orthorhombic Au2La (Imma, no. 74) | MS-PBEl (remark: doubtful: it includes the strain energy of another functional's geometry) | heat of formation: -0.88 eV per atom
triclinic HgCd2MgSeTe3 (P1, no. 1) | PBEsol (remark: doubtful: it relaxed to a cell whose proportions differ from the given one's by over 8%) | heat of formation: -0.45 eV per atom
MnFe2Ni (R-3m) | r²SCAN (remark: doubtful) | heat of formation: 0.08 eV per atom
cubic Ag2YLa (Fm-3m, no. 225) | r2SCAN+SOC (remark: doubtful: it includes the strain energy of another functional's geometry) | heat of formation: -0.29 eV per atom
MgPt3O8 (R-3m) | PBEsol (remark: doubtful: it includes the strain energy of another functional's geometry) | heat of formation: -0.73 eV per atom
tetragonal NiTiHf2 (P4/mmm, no. 123) | TM (remark: doubtful: it includes the strain energy of another functional's geometry) | heat of formation: -0.18 eV per atom
Hf3ZrN4 (C2/c) | optB88-vdW (remark: doubtful: it includes the strain energy of another functional's geometry) | heat of formation: -2.15 eV per atom
HfZr4Ti2N7 (R3m) | PBEsol | heat of formation: -1.89 eV per atom
monoclinic Cd5S2SeTe2 (Cm, no. 8) | LDA (remark: doubtful: it includes the strain energy of another functional's geometry) | heat of formation: -0.49 eV per atom
hexagonal CuBa2LiP2 (P-6m2, no. 187) | WC (remark: doubtful: it includes the strain energy of another functional's geometry) | heat of formation: -0.89 eV per atom
monoclinic Al3In2P4Sb (Cm, no. 8) | mBEEF (remark: doubtful: it includes the strain energy of another functional's geometry) | heat of formation: -0.48 eV per atom
Co3Pd2Ni3 (P3m1) | r²SCAN (remark: doubtful: it includes the strain energy of another functional's geometry) | heat of formation: 0.08 eV per atom
tetragonal Ga2Ni12MoV (I4/mmm, no. 139) | PET-OMat-S (machine-learned potential) | heat of formation: -0.24 eV per atom
rhombohedral TcAg2I6 (R-3, no. 148), sheet, 1-layer | rev-vdW-DF2 (remark: doubtful: it includes the strain energy of another functional's geometry) | heat of formation: -0.28 eV per atom
rhombohedral Ag6Pt7 (R-3m, no. 166) | PBEsol | heat of formation: 0.05 eV per atom
triclinic CoZn3Te4O12 (P-1, no. 2) | r2SCAN+rVV10 | heat of formation: -1.28 eV per atom
Hf4AlC2Te (P-6m2) | HSE06 (remark: doubtful: it includes the strain energy of another functional's geometry) | heat of formation: -0.85 eV per atom
B19 AuTi martensite | SCAN+rVV10 (remark: doubtful: it includes the strain energy of another functional's geometry) | heat of formation: -0.67 eV per atom
tetragonal Cu8Pd (I4/mmm, no. 139) | r²SCAN | heat of formation: -0.04 eV per atom
Nb3AsP2 (Fdd2) | r²SCAN (remark: doubtful: it includes the strain energy of another functional's geometry) | heat of formation: -0.98 eV per atom
monoclinic Li4Rb2Br5Cl (C2, no. 5) | vdW-DF-cx | heat of formation: -1.95 eV per atom
BaBi2O4 (R-3m) | PBEsol+D3(BJ) (remark: doubtful: it includes the strain energy of another functional's geometry) | heat of formation: -1.74 eV per atom
MgRh2 (Fd-3m) | SG4 (remark: doubtful: it includes the strain energy of another functional's geometry) | heat of formation: -0.17 eV per atom
monoclinic PdGeSe3 (C2/m, no. 12) | SCAN (remark: doubtful: it includes the strain energy of another functional's geometry) | heat of formation: -0.35 eV per atom
orthorhombic HfCuTlS3 (Cmcm, no. 63) | PBEsol | heat of formation: -1.04 eV per atom
triclinic P8Se11S (P1, no. 1) | r2SCAN+D3(BJ) | heat of formation: -0.08 eV per atom
monoclinic InGaAl6As6BiSb (Cm, no. 8) | PET-MAD-S 1.6 (machine-learned potential) | heat of formation: -0.39 eV per atom
alpha-Zn3P2 (P42/nmc) | vdW-DF2 (remark: doubtful: it includes the strain energy of another functional's geometry) | heat of formation: -0.17 eV per atom; vs lab value: formation enthalpy -159 kJ/mol, or -0.3296 eV/atom (298 K, relative to white phosphorus)
triclinic Al2Ga2Ba2Se5S3 (P1, no. 1) | r2SCAN+D3(BJ) (remark: doubtful: it includes the strain energy of another functional's geometry) | heat of formation: -1.47 eV per atom
triclinic Ca3Sr2Ba2 (P-1, no. 2) | r2SCAN-L (remark: doubtful: it includes the strain energy of another functional's geometry) | heat of formation: 0.04 eV per atom
Rb2GeBr2I2 (I4/mmm) | HSE06 | heat of formation: -1.28 eV per atom
monoclinic Al2NP (Cm, no. 8) | MACE-MPA-0+D3(BJ) (machine-learned potential) | heat of formation: -0.92 eV per atom